Calculated properties

When a neutral La vacancy (site 1 of 2) in MgLa2Y (I-4m2) (36-atom cell) is calculated with r²SCAN, the density of states within about 0.4 eV of the Fermi energy is 1.416 states/eV per atom.
When a neutral Mo-on-Pt antisite in NbMo2Pt (P42/mmc) (32-atom cell, from the pure elements) is calculated with GGA-PBEsol, the formation energy E_f is 0.83 eV.
We ran r²SCAN on Nb substituting for V (next to 4 Ti and 4 V) in TiV2Ir (F-43m) (1 in 16) and found that its a-axis lattice constant is 6.078 Å, its ⟨d⟩ from the doped site to its 8 NNs is 2.657 Å and its relative variation of the volume per atom is 0.967 %.
When the (100) surface of Sc2Co2Zn (Immm) (11.8 Å film) is calculated with HSE06, the density of states within about 0.2 eV of the Fermi energy is 0.475 states/eV per atom.
We ran HSE06 on hexagonal Cu1 Eu1 Sb1 (P6_3/mmc, no. 194) and found that its density of states within about 0.4 eV of the Fermi energy is 0.072 states/eV per atom, its spin polarization P close to the Fermi level is 77.10 % and its largest atomic spin magnetic moment is 6.990 μ_B.
When trigonal Ge2 La1 Mg1 Pd2 (P-3m1, no. 164) is calculated with GGA-PBEsol, the formation enthalpy is -0.81 eV/atom.
When tetragonal C1 Hf2 N2 Nb1 (I4mm, no. 107) is calculated with HSE06, the computed band gap E_g is 0.00 eV.
We ran HSE06 on a (11-20)-oriented surface of rhombohedral Sc2 Se1 Si1 (R-3m, no. 166) (3.8 Å thick layer) (remark: doubtful: it includes the strain energy of another functional's geometry) and found that its surface energy γ is 1.11 J m⁻².